{"formula": "In-Ga-Zn oxide (amorphous, 1:2:1 metal atomic ratio)", "case": "O atom (bonded to 2 In and 2 Ga at 1.94 to 2.11 Å), undefected host, quenched structure no. 8", "xc": "DFT (r2SCAN)", "remark": "such values missed their lab check; a learned potential made the glass", "quadrupole coupling C_Q of ¹⁷O [MHz]": -1.30, "field-gradient asymmetry η": 0.62}
{"formula": "amorphous Ga-Zn mixed oxide with a molar Ga-to-Zn ratio of 2:1", "case": "O atom (bonded to 3 Ga and 1 Zn; to 2 Ga and 1 Zn without the defect; 1.76 Å from the defect) at an O vacancy holding one H (charge -1; as H on metal; the missing O was bonded to 3 Ga; nearest metals Ga at 1.5 Å, Ga at 2.0 Å, Zn at 2.7 Å, Ga at 2.8 Å and Zn at 3.4 Å)", "xc": "DFT (r2SCAN)", "remark": "such values missed their lab check; a learned potential made the glass; metals trap two of the electrons", "quadrupole coupling C_Q of ¹⁷O [MHz]": 2.76, "field-gradient asymmetry η": 0.84}
{"formula": "amorphous In2O3", "case": "O atom (bonded to 4 In; 3.48 Å from the defect) (the lower in coupling of 2 such) at an O vacancy (charge +2; the missing O was bonded to 3 In; nearest metals In at 2.2 Å, In at 2.3 Å, In at 2.4 Å, In at 3.1 Å and In at 3.2 Å)", "xc": "DFT (r2SCAN)", "remark": "such values missed their lab check; a learned potential made the glass", "quadrupole coupling C_Q of ¹⁷O [MHz]": -2.50, "field-gradient asymmetry η": 0.43}
{"formula": "amorphous InGaZnO4 (cooled at 3 K/ps)", "case": "O atom (bonded to 3 In and 1 Zn; 3.27 Å from the defect) at an O vacancy holding one H (charge -1; as H on metal; the missing O was bonded to 1 In, 1 Ga and 1 Zn; nearest metals Zn at 1.7 Å, In at 2.0 Å, Ga at 2.6 Å, Ga at 3.4 Å and Ga at 3.6 Å)", "xc": "LAK on r2SCAN geometries", "remark": "such values missed their lab check; a learned potential made the glass; metals trap two of the electrons, and in HSE06 such forms are almost never as stable as charge +1", "quadrupole coupling C_Q of ¹⁷O [MHz]": 2.39}
{"formula": "amorphous In-Ga mixed oxide with a molar In-to-Ga ratio of 2:1", "case": "O atom (bonded to 2 In and 1 Ga; to 3 In without the defect; 2.40 Å from the defect) at interstitial H (charge -1; as H on metal; nearest metals In at 1.8 Å, In at 2.0 Å, Ga at 2.7 Å, In at 3.5 Å and In at 3.6 Å)", "xc": "HSE06 on r2SCAN geometries", "remark": "such values missed their lab check; a learned potential made the glass; usually not the lowest form at this charge; includes a lasting rearrangement of the glass", "quadrupole coupling C_Q of ¹⁷O [MHz]": 6.15}
{"formula": "In-Ga-Zn oxide (amorphous, 1:4:1 metal atomic ratio)", "case": "O atom (bonded to 3 Ga at 1.84 to 1.89 Å), undefected host, quenched structure no. 6", "xc": "HSE06 on r2SCAN geometries", "remark": "such values missed their lab check; a learned potential made the glass", "quadrupole coupling C_Q of ¹⁷O [MHz]": 6.02}
{"formula": "In-Ga-Zn oxide (amorphous, 3:2:1 metal atomic ratio)", "case": "O atom (bonded to 2 In, 1 Ga and 1 Zn at 1.89 to 2.19 Å), undefected host, quenched structure no. 3", "xc": "HSE06 on r2SCAN geometries", "remark": "such values missed their lab check; a learned potential made the glass", "quadrupole coupling C_Q of ¹⁷O [MHz]": 1.70}
{"formula": "amorphous In-Zn mixed oxide with a molar In-to-Zn ratio of 5:1", "case": "O atom (bonded to 3 In; 1.82 Å from the defect) at interstitial H (charge -1; as a hydroxyl; nearest metals In at 2.5 Å, In at 2.6 Å, In at 2.6 Å, In at 2.8 Å and In at 2.9 Å)", "xc": "DFT (r2SCAN)", "remark": "such values missed their lab check; a learned potential made the glass; it may ionize in a larger cell; metals trap two of the electrons, and in HSE06 such forms are almost never as stable as charge +1", "quadrupole coupling C_Q of ¹⁷O [MHz]": 3.69, "field-gradient asymmetry η": 0.22}
{"formula": "amorphous In-Ga mixed oxide with a molar In-to-Ga ratio of 3:1", "case": "O atom (bonded to 4 In; 3.57 Å from the defect) at an O vacancy holding one H (charge +1; as H on metal; the missing O was bonded to 3 In and 1 Ga; nearest metals In at 2.0 Å, In at 2.4 Å, Ga at 2.5 Å, In at 2.6 Å and In at 2.8 Å)", "xc": "DFT (r2SCAN)", "remark": "such values missed their lab check; a learned potential made the glass; includes a lasting rearrangement of the glass", "quadrupole coupling C_Q of ¹⁷O [MHz]": 1.12, "field-gradient asymmetry η": 0.87}
{"formula": "amorphous In-Zn oxide (In:Zn = 1:1)", "case": "O atom (bonded to 4 In at 2.13 to 2.34 Å), defect-free, quenched sample 6", "xc": "DFT (r2SCAN)", "remark": "such values missed their lab check; a learned potential made the glass", "quadrupole coupling C_Q of ¹⁷O [MHz]": -2.86, "field-gradient asymmetry η": 0.18}
{"formula": "In-Ga-Zn oxide (amorphous, 4:1:1 metal atomic ratio)", "case": "O atom (bonded to 1 In, 1 Ga and 2 Zn; 3.15 Å from the defect) at interstitial H (charge -1; as a hydroxyl; nearest metals In at 2.5 Å, In at 2.5 Å, Zn at 2.5 Å, In at 2.8 Å and In at 3.0 Å)", "xc": "LAK on r2SCAN geometries", "remark": "such values missed their lab check; a learned potential made the glass; metals trap two of the electrons, and in HSE06 such forms are almost never as stable as charge +1; includes a lasting rearrangement of the glass", "quadrupole coupling C_Q of ¹⁷O [MHz]": -1.32}
{"formula": "amorphous In-Ga-Zn oxide (In:Ga:Zn = 1:1:2)", "case": "O atom (bonded to 2 In and 2 Zn; 3.00 Å from the defect) at interstitial H (charge -1; as a hydroxyl; nearest metals Zn at 2.2 Å, In at 2.4 Å, Zn at 2.4 Å, Zn at 2.7 Å and Zn at 3.0 Å)", "xc": "DFT (r2SCAN)", "remark": "such values missed their lab check; a learned potential made the glass; it may ionize in a larger cell; metals trap two of the electrons, and in HSE06 such forms are almost never as stable as charge +1", "quadrupole coupling C_Q of ¹⁷O [MHz]": 2.85, "field-gradient asymmetry η": 0.34}
{"formula": "amorphous In-Ga-Zn oxide (In:Ga:Zn = 5:1:6)", "case": "O atom (bonded to 1 In and 3 Zn at 1.99 to 2.38 Å), defect-free, quenched sample 7", "xc": "HSE06 on r2SCAN geometries", "remark": "such values missed their lab check; a learned potential made the glass; the sign means little, as η is near 1", "quadrupole coupling C_Q of ¹⁷O [MHz]": 3.75}
{"formula": "amorphous Ga-Zn mixed oxide with a molar Ga-to-Zn ratio of 1:5", "case": "O atom (bonded to 1 Ga and 2 Zn; 3.96 Å from the defect) at interstitial H (charge +1; as a hydroxyl; nearest metals Zn at 2.4 Å, Ga at 2.5 Å, Zn at 2.6 Å, Ga at 2.6 Å and Zn at 2.8 Å)", "xc": "DFT (r2SCAN)", "remark": "such values missed their lab check; a learned potential made the glass", "quadrupole coupling C_Q of ¹⁷O [MHz]": 4.93, "field-gradient asymmetry η": 0.69}
{"formula": "In-Ga-Zn oxide (amorphous, 5:1:3 metal atomic ratio)", "case": "O atom (bonded to 2 In and 2 Zn; 3.80 Å from the defect) at an O vacancy (charge +2; the missing O was bonded to 3 In and 1 Zn; nearest metals Zn at 2.2 Å, In at 2.4 Å, In at 2.5 Å, In at 2.6 Å and In at 3.0 Å)", "xc": "LAK on r2SCAN geometries", "remark": "such values missed their lab check; a learned potential made the glass; the sign means little, as η is near 1", "quadrupole coupling C_Q of ¹⁷O [MHz]": 2.36}
{"formula": "In-Ga-Zn oxide (amorphous, 3:1:2 metal atomic ratio)", "case": "O atom (bonded to 1 In, 1 Ga and 1 Zn; 2.93 Å from the defect) at an O vacancy holding one H (charge +1; as H on metal; the missing O was bonded to 1 In and 2 Zn; nearest metals Zn at 1.9 Å, Zn at 2.0 Å, In at 2.1 Å, In at 3.3 Å and Ga at 3.4 Å)", "xc": "DFT (r2SCAN)", "remark": "such values missed their lab check; a learned potential made the glass; the sign means little, as η is near 1", "quadrupole coupling C_Q of ¹⁷O [MHz]": 3.91, "field-gradient asymmetry η": 0.97}
{"formula": "amorphous In-Ga-Zn oxide (In:Ga:Zn = 2:1:3)", "case": "O atom (bonded to 2 In and 2 Zn; to 3 In and 1 Zn without the defect; 3.51 Å from the defect) at interstitial H (charge -1; as a hydroxyl; nearest metals Zn at 2.5 Å, Zn at 2.6 Å, In at 2.8 Å, Ga at 3.0 Å and In at 3.2 Å)", "xc": "DFT (r2SCAN)", "remark": "such values missed their lab check; a learned potential made the glass; it may ionize in a larger cell; metals trap two of the electrons, and in HSE06 such forms are almost never as stable as charge +1; includes a lasting rearrangement of the glass", "quadrupole coupling C_Q of ¹⁷O [MHz]": -2.34, "field-gradient asymmetry η": 0.72}
{"formula": "amorphous In-Ga mixed oxide with a molar In-to-Ga ratio of 1:2", "case": "O atom (bonded to 3 In; 3.66 Å from the defect) at an O vacancy holding one H (charge +1; as H on metal; the missing O was bonded to 1 In and 3 Ga; nearest metals Ga at 1.9 Å, Ga at 1.9 Å, Ga at 2.2 Å, In at 2.3 Å and Ga at 3.4 Å)", "xc": "DFT (r2SCAN)", "remark": "such values missed their lab check; a learned potential made the glass", "quadrupole coupling C_Q of ¹⁷O [MHz]": 4.42, "field-gradient asymmetry η": 0.65}
{"formula": "In-Ga-Zn oxide (amorphous, 2:1:2 metal atomic ratio)", "case": "O atom (bonded to 1 In, 1 Ga and 1 Zn; 3.00 Å from the defect) at an O vacancy holding two H (charge +2; as one H on metal and a hydroxyl; the missing O was bonded to 1 In, 1 Ga and 1 Zn; nearest metals Ga at 1.7 Å, In at 2.3 Å, Zn at 2.4 Å, In at 3.3 Å and Zn at 3.4 Å)", "xc": "LAK on r2SCAN geometries", "remark": "such values missed their lab check; a learned potential made the glass", "quadrupole coupling C_Q of ¹⁷O [MHz]": 3.63}
{"formula": "In-Ga-Zn oxide (amorphous, 2:3:1 metal atomic ratio)", "case": "O atom (bonded to 1 In and 2 Ga; 2.21 Å from the defect) at an O vacancy (charge +2; the missing O was bonded to 1 In and 2 Ga; nearest metals Ga at 1.9 Å, Ga at 2.3 Å, In at 2.5 Å, In at 3.0 Å and Ga at 3.2 Å)", "xc": "DFT (r2SCAN)", "remark": "such values missed their lab check; a learned potential made the glass", "quadrupole coupling C_Q of ¹⁷O [MHz]": 5.54, "field-gradient asymmetry η": 0.62}
{"formula": "amorphous In-Ga-Zn oxide (In:Ga:Zn = 1:3:6)", "case": "O atom (bonded to 4 Zn; 2.82 Å from the defect) at interstitial H (charge -1; as H on metal; nearest metals Zn at 1.6 Å, Zn at 1.7 Å, Zn at 2.8 Å, Zn at 2.8 Å and Ga at 2.9 Å)", "xc": "LAK on r2SCAN geometries", "remark": "such values missed their lab check; a learned potential made the glass; usually not the lowest form at this charge; includes a lasting rearrangement of the glass", "quadrupole coupling C_Q of ¹⁷O [MHz]": 3.57}
{"formula": "amorphous In-Zn mixed oxide with a molar In-to-Zn ratio of 1:5", "case": "O atom (bonded to 4 Zn; 3.53 Å from the defect) at an O vacancy (charge +2; the missing O was bonded to 4 Zn; nearest metals Zn at 1.9 Å, Zn at 2.0 Å, Zn at 2.1 Å, Zn at 2.9 Å and Zn at 3.3 Å)", "xc": "DFT (r2SCAN)", "remark": "such values missed their lab check; a learned potential made the glass", "quadrupole coupling C_Q of ¹⁷O [MHz]": -2.60, "field-gradient asymmetry η": 0.40}
{"formula": "amorphous Ga2O3", "case": "O atom (bonded to 3 Ga at 1.83 to 2.01 Å) (the higher in coupling of 2 such), defect-free, quenched sample 8", "xc": "DFT (r2SCAN)", "remark": "such values missed their lab check; a learned potential made the glass", "quadrupole coupling C_Q of ¹⁷O [MHz]": 5.05, "field-gradient asymmetry η": 0.41}
{"formula": "amorphous In-Ga-Zn oxide (In:Ga:Zn = 10:1:1)", "case": "O atom (bonded to 3 In; 2.13 Å from the defect) at interstitial H (charge +1; as a hydroxyl; nearest metals In at 2.5 Å, In at 2.6 Å, In at 2.6 Å, In at 2.8 Å and In at 3.1 Å)", "xc": "DFT (r2SCAN)", "remark": "such values missed their lab check; a learned potential made the glass; includes a lasting rearrangement of the glass", "quadrupole coupling C_Q of ¹⁷O [MHz]": 3.37, "field-gradient asymmetry η": 0.45}
{"formula": "amorphous Ga-Zn oxide (Ga:Zn = 1:2)", "case": "O atom (bonded to 1 Ga and 2 Zn at 1.82 to 2.00 Å), defect-free, quenched sample 3", "xc": "DFT (r2SCAN)", "remark": "such values missed their lab check; a learned potential made the glass", "quadrupole coupling C_Q of ¹⁷O [MHz]": -4.70, "field-gradient asymmetry η": 0.88}
{"formula": "amorphous In-Zn mixed oxide with a molar In-to-Zn ratio of 2:1", "case": "O atom (bonded to 4 In at 2.18 to 2.23 Å), undefected host, quenched structure no. 3", "xc": "HSE06 on r2SCAN geometries", "remark": "such values missed their lab check; a learned potential made the glass", "quadrupole coupling C_Q of ¹⁷O [MHz]": -1.81}
{"formula": "In-Ga-Zn oxide (amorphous, 1:3:2 metal atomic ratio)", "case": "O atom (bonded to 2 In, 1 Ga and 1 Zn at 1.98 to 2.24 Å), undefected host, quenched structure no. 6", "xc": "DFT (r2SCAN)", "remark": "such values missed their lab check; a learned potential made the glass", "quadrupole coupling C_Q of ¹⁷O [MHz]": 3.17, "field-gradient asymmetry η": 0.58}
{"formula": "amorphous In-Ga oxide (In:Ga = 1:1)", "case": "O atom (bonded to 2 In and 2 Ga; 3.29 Å from the defect) at an O vacancy with one H 3.2 Å away (charge -1; as H on metal; the missing O was bonded to 3 In and 1 Ga; the metals nearest to the vacant site are Ga at 1.7 Å, In at 1.8 Å, In at 2.5 Å, Ga at 3.6 Å and Ga at 3.7 Å)", "xc": "HSE06 on r2SCAN geometries", "remark": "such values missed their lab check; a learned potential made the glass; metals trap two of the electrons, and in HSE06 such forms are almost never as stable as charge +1", "quadrupole coupling C_Q of ¹⁷O [MHz]": 2.56}
{"formula": "In-Ga-Zn oxide (amorphous, 3:1:1 metal atomic ratio)", "case": "O atom (bonded to 2 In and 1 Ga; 3.19 Å from the defect) at an O vacancy holding one H (charge +1; as H on metal; the missing O was bonded to 3 In and 1 Zn; nearest metals In at 2.1 Å, In at 2.2 Å, Zn at 2.6 Å, In at 2.7 Å and Zn at 2.9 Å)", "xc": "DFT (r2SCAN)", "remark": "such values missed their lab check; a learned potential made the glass", "quadrupole coupling C_Q of ¹⁷O [MHz]": 5.39, "field-gradient asymmetry η": 0.34}
{"formula": "amorphous In-Zn oxide (In:Zn = 1:3)", "case": "O atom (bonded to 2 In and 2 Zn; 3.40 Å from the defect) at interstitial H (charge -1; as H on metal; nearest metals Zn at 1.6 Å, Zn at 2.4 Å, Zn at 2.4 Å, Zn at 2.7 Å and Zn at 3.2 Å)", "xc": "HSE06 on r2SCAN geometries", "remark": "such values missed their lab check; a learned potential made the glass; usually not the lowest form at this charge; includes a lasting rearrangement of the glass", "quadrupole coupling C_Q of ¹⁷O [MHz]": 2.69}
{"formula": "In-Ga-Zn oxide (amorphous, 2:1:1 metal atomic ratio)", "case": "O atom (bonded to 3 In and 1 Ga; 3.45 Å from the defect) at an O vacancy (charge +2; the missing O was bonded to 1 In, 2 Ga and 1 Zn; nearest metals In at 1.9 Å, Ga at 2.2 Å, Zn at 2.2 Å, Ga at 2.3 Å and Zn at 2.9 Å)", "xc": "HSE06 on r2SCAN geometries", "remark": "such values missed their lab check; a learned potential made the glass", "quadrupole coupling C_Q of ¹⁷O [MHz]": -2.00}
{"formula": "amorphous In-Ga mixed oxide with a molar In-to-Ga ratio of 1:5", "case": "O atom (bonded to 3 Ga; 2.48 Å from the defect) at interstitial H (charge -1; as H on metal; nearest metals Ga at 1.6 Å, Ga at 1.9 Å, Ga at 2.6 Å, Ga at 2.9 Å and Ga at 3.0 Å)", "xc": "LAK on r2SCAN geometries", "remark": "such values missed their lab check; a learned potential made the glass; usually not the lowest form at this charge", "quadrupole coupling C_Q of ¹⁷O [MHz]": 5.51}